First-principles data

r2SCAN meta-GGA predicts that Mg3HfZr12 (space group P4/mmm) has a lattice constant a of 4.500 Å and a lattice constant c of 17.92 Å. HSE06@PBE predicts that a 2D form of Al$_6$TeSe$_5$ has a calculated band gap of 2.68 eV.